| formula | symmetry | system | method | remark | result |
|---|---|---|---|---|---|
| zinc-blende AlAs | F-43m, cubic | substitutional O on the As site, charge +1, C3v symmetry, local vibrational mode: the 4th highest of 5, in a phonon gap | r2SCAN | its lab check passed, but had no case like this; the structure may be metastable in r2SCAN | isotope shift of the harmonic wavenumber (¹⁸O in place of ¹⁶O at the defect's O) -8.7 cm-1 |
| tetragonal AsNb | I41md, tetragonal | unsupported 2.95-nm-thick nanosheet with (001) faces, made, 20 atomic layers, unlike faces with the top one Nb-terminated, with 8.3 N atoms/nm² adsorbed in an ordered layer on the top face, 300 K, current along the more conductive in-plane <100> axis | PBEsol on rescaled r2SCAN geometries | not checked against measurements | ballistic conductance per width 8.87 G₀/nm; ballistic conductance per cross-sectional area 0.235 ×10¹⁵ S/m²; ratio to the bulk's ballistic conductance per area 4.33; ratio to the bulk's conductivity (at the same constant relaxation time) 3.46; ratio to the clean film's ballistic conductance (along the same crystal direction) 0.985 |
| Mn/Rh(111) (single adatom, 1.5% biaxial compression) | - | - | PBEsol | the same calculation in r2SCAN+rVV10 missed its lab check on metal adatoms | adsorption energy from the free atom (negative if bound) -3.938 eV |
| SiH3SiH2SiH2 adsorbed on Si-terminated tetragonal WSi2(112) precovered with 9.6 CO per nm² | - | 1.24 nm² cell | rev-vdW-DF2 | the surface itself rearranges; the layer rearranges into a lower form than its reference; the layer has a lower arrangement that the search missed; the search may have missed a lower arrangement of the layer; may include a further rebuilding of the surface; the layer is metastable | shortest bond from adsorbate Si to surface Si 2.37 Å; longest Si-H bond length within the adsorbate 1.50 Å; longest Si-Si bond length within the adsorbate 2.36 Å |
| Hf | P63/mmc | Li migration by the interstitial mechanism | optB86b-vdW on r2SCAN geometries | not checked against measurements | solution energy at the highest saddle (against bulk Li) 3.07 eV |
| H at the Σ3 (112)[1-10] symmetric tilt grain boundary in fcc Al | - | interstitial, 2.56 solute atoms per nm² | PBEsol + Landauer transport | the same calculation in r2SCAN missed its lab check on pure metals' clean boundaries; may not be converged | specific resistance added to the clean boundary's 0.045 fΩ m²; specific resistance 0.341 fΩ m²; mean electron reflection probability 33.7 %; Landauer conductance per area 0.9905 ×10¹⁵ S/m² |
| initially clean Cu(110) with 8.4 Br atoms added per nm² | - | recoil ejection of Br from the surface, kick along the outward normal to the Br atom, which has 5 Br-Cu bonds to the surface and lies 0.16 Å below the highest atom, 0.72 nm² cell at 0 K | RPBE on r2SCAN geometries | the same calculation in r2SCAN missed its lab check on differences between elements' cohesive energies | frozen-atom removal energy (to take neutral Br far away with every atom frozen) 1.98 eV |
| wurtzite AlN with Y on 8.33% of the cation sites | - | (0001) film at -2% biaxial strain, one quasi-random Al44Y4N48 cell, uniform polarization reversal through the layered hexagonal structure | r2SCAN+rVV10 | - | volume per cation site (at the transition state) 19.45 Å³; c/a ratio (at the transition state) 1.504; calculated band gap (at the transition state) 3.25 eV |
| gallium zinc oxide (amorphous, 1 Ga per 1 Zn) | - | O atom (bonded to 3 Ga and 1 Zn; 3.53 Å from the defect) at an O vacancy (charge +2; the missing O was bonded to 1 Ga and 3 Zn; nearest metals Ga at 2.1 Å, Zn at 2.2 Å, Zn at 2.3 Å, Zn at 2.4 Å and Zn at 3.7 Å) | LAK on r2SCAN geometries | such values missed their lab check; a learned potential made the glass; the sign means little, as η is near 1 | quadrupole coupling C_Q of ¹⁷O 2.31 MHz |
| zinc-blende AsGa | F-43m, cubic | pair made of substitutional Si on the As site and substitutional Si on the As site, charge -1, spin 1/2, about C2v symmetry, nucleus: As with 4 Ga at 2.45 to 2.46 Å, 8.05 Å from the atom with the most spin, mean of 2 alike | DD-PBE0 on HSE06 geometries | probably depends on the cell's size | quadrupole coupling eQVzz/h of ⁷⁵As 7.80 MHz; net spin on the atom (in its Voronoi cell) 0.019 electrons |
| alpha-BeO | - | substitutional Er on the Be site | r2SCAN with HSE06 band edges | an unsure finite-size correction; a charge may not be stable; the host's gap may be too narrow; the carriers probably lie mostly on the host's atoms; this method missed its lab check; 4f levels left out | transition level above valence band (-2/-3) 8.92 eV; transition level below conduction band (-2/-3) 0.64 eV |
| monoclinic HfO2 | - | pair made of substitutional Sn on the Hf site and substitutional Ca on the Hf site, charge -1, spin 1/2, about C1 symmetry, nucleus: O with 1 O at 2.16 Å and 3 Hf at 2.16 to 2.18 Å, 2.16 Å from the atom with the most spin | PBEsol on HSE06 geometries | this charge is never the stable one | isotropic ¹⁷O hyperfine coupling a -47.6 MHz; axial ¹⁷O hyperfine coupling b (A∥ = a + 2b) -69.9 MHz; quadrupole coupling eQVzz/h of ¹⁷O -6.44 MHz; net spin on the atom (in its Voronoi cell) 0.442 electrons |
| bare Ru(0001) | - | C atom (bonded to 3 H and Al) of intact adsorbed AlMeCl2, coverage 0.99 per nm² | r2SCAN ΔSCF on r2SCAN+rVV10 geometries | not checked against measurements; at best metastable, as a reacted form is lower | core-level C 1s binding-energy shift (relative to C bonded to 3 H and Al in gaseous AlMeCl2, after adding the adsorbate-free surface's work function) -2.47 eV; initial-state part of the C 1s shift (relative to C bonded to 3 H and Al in gaseous AlMeCl2, after adding the adsorbate-free surface's work function) -0.42 eV; final-state (screening) part of the C 1s shift (relative to C bonded to 3 H and Al in gaseous AlMeCl2, after adding the adsorbate-free surface's work function) -2.05 eV |
| monoclinic Ga2O3 | - | pair made of substitutional Zn on the Ga site and substitutional C on the O site, in its lowest form at each charge | r2SCAN | the pair may not be bound; not checked against measurements | lowest principal value of the elastic dipole (positive if it expands the crystal) (charge -1, Fermi level at the valence band top) -2.0 eV; middle principal value of the elastic dipole (positive if it expands the crystal) (charge -1, Fermi level at the valence band top) 14.3 eV; highest principal value of the elastic dipole (positive if it expands the crystal) (charge -1, Fermi level at the valence band top) 14.8 eV |
| wurtzite AlN | - | pair made of substitutional Zr on the Al site and substitutional S on the N site, charge -1, spin 1/2, about C1 symmetry, nucleus: Zr with 4 N at 2.13 to 2.50 Å and 1 S at 2.42 Å, part of the defect and with the most spin | HSE06 | hardly checked against measurements for such a metal; the ground state is unsure; the orbital term is left out, and may be large; the isotropic part lacks core polarization | axial ⁹¹Zr hyperfine coupling b (A∥ = a + 2b) 11.5 MHz |
| breaking of the germanium–germanium bond in Ge(GeH3)2(OH)-GeH3 (a molecular model of germanium) by the HF2⁻ anion with the NH4⁺ cation in water | - | 3 further explicit waters, etchant at 1 mol/L, its parts already together, direct path with no adduct | ωB97M-V/SMD//B3LYP-D4 | this method missed its lab check; ωB97M-V's barriers for Ge and SiGe are far above those from measured etch rates | gas-phase electronic part of the Gibbs energy barrier at 25 °C 75.7 kJ/mol; continuum solvation part of the Gibbs energy barrier at 25 °C -7.6 kJ/mol; zero-point part of the Gibbs energy barrier at 25 °C 4.1 kJ/mol; thermal enthalpy part of the Gibbs energy barrier at 25 °C -1.0 kJ/mol; entropic (-TΔS) part of the Gibbs energy barrier at 25 °C 56.9 kJ/mol |